When an O atom (bonded to 2 In and 1 Ga; 2.94 Å from the defect) at an O vacancy (charge 0; the missing O was bonded to 1 In and 3 Zn; nearest metals Zn at 1.6 Å, Zn at 1.8 Å, In at 1.9 Å, Zn at 2.5 Å and Ga at 3.3 Å) in am-InGaZnO₄ is calculated with DFT (r2SCAN) (remark: not checked against measurements; a learned potential made the glass; with the core hole its sign may differ), the O 1s binding energy shift without final-state effects, relative to the O average in the defect-free film is -0.52 eV and the change in the atom's initial-state O 1s binding energy on introducing the defect is 0.04 eV.
We ran r²SCAN + T-matrix and Boltzmann transport on a W-on-C substitution in 3C-SiC (+2 charge state, W displaced from the lattice site on relaxation, without phonon–carrier scattering) (remark: this method missed its lab check on dopants that give free carriers; the defect's scattering is probably a little low; may not be converged in the phonon mesh) and found that its k_L (300 K, defect conc. 1e17 cm⁻³) is 498 W/m-K, its lattice thermal conductivity at 300 K for a defect concentration of 1 × 10¹⁸ cm⁻³ is 458 W/m-K, its phonon thermal conductivity at 300 K and a defect density of 1 × 10¹⁹ cm⁻³ is 328 W/m-K and its k_ph (300 K, defect conc. 1e20 cm⁻³) is 131 W/m-K.